First-principles data

Compound; Space group; System; Theory; Remark; Fermi contact term of the ¹¹⁹Sn hyperfine interaction [MHz]; ¹¹⁹Sn dipolar hyperfine coupling T (A∥ = a_iso + 2T) [MHz]
rutile SnO2; P42/mnm; Cd on Sn's site, charge 0, spin 1, about D2h symmetry, nucleus: Sn with 6 O at 2.05 to 2.07 Å, 2.05 Å from the atom with the most spin, mean of 8 alike; PBEsol on HSE06 geometries; the isotropic part lacks core polarization; 42.2; -1.56